DFT results

Q: What does PBEsol give for MgTlBiCl6 (P312)?
A: The heat of formation is -1.33 eV atom⁻¹.

Task: estimate the PBEsol result for Mg2SrAs2 (P-3m1).
Answer: heat of formation -0.96 eV atom⁻¹

Q: What does PBEsol give for ordered Mg0.2Cd0.4Zn0.4O (R3m)?
A: The heat of formation is -1.48 eV atom⁻¹.

Task: estimate the HSE06 result for ZnCu2GeTe4 (I-4) (remark: doubtful: it includes the strain energy of another functional's geometry).
Answer: heat of formation -0.31 eV atom⁻¹

Task: estimate the r2SCAN result for Al2Pt2LaSc (P-3m1).
Answer: heat of formation -1.15 eV atom⁻¹

Q: What does r2SCAN give for Hf2RuN3 (Immm)?
A: The heat of formation is -1.19 eV atom⁻¹.

Q: What does PBEsol give for ZrNbMo2Ge2 (P4mm)?
A: The heat of formation is -0.44 eV atom⁻¹.

Q: What does PBEsol give for LuScCu2O2Te2 (P4mm)?
A: The heat of formation is -1.76 eV atom⁻¹.

Q: What does PET-OMat-S (machine-learned potential) give for PbZr4Ge (Imma)?
A: The heat of formation is -0.39 eV atom⁻¹.

Q: What does r2SCAN+D3(BJ)-ATM give for ordered Mg2In0.5Ga0.5SbN4 (Pm) (remark: doubtful: it includes the strain energy of another functional's geometry)?
A: The heat of formation is -0.53 eV atom⁻¹.

Task: estimate the LDA result for InNiCu2 (P4/mmm).
Answer: heat of formation -0.05 eV atom⁻¹

Task: estimate the MS1 result for YKFr2Br6 (Fm-3m).
Answer: heat of formation -2.05 eV atom⁻¹

Q: What does HSE06 give for ordered RuGe0.5Si0.5 (Fm-3m) (remark: doubtful: it includes the strain energy of another functional's geometry)?
A: The heat of formation is -0.60 eV atom⁻¹.

Q: What does r2SCAN+rVV10 give for Zn2RhCoHf8 (I4/mmm)?
A: The heat of formation is -0.33 eV atom⁻¹.

Task: estimate the r2SCAN+D3(BJ) result for VHfSe3Te (P3m1).
Answer: heat of formation -0.98 eV atom⁻¹

Task: estimate the PET-OMAD-S (machine-learned potential) result for BiAuCaSr (F-43m).
Answer: heat of formation -0.83 eV atom⁻¹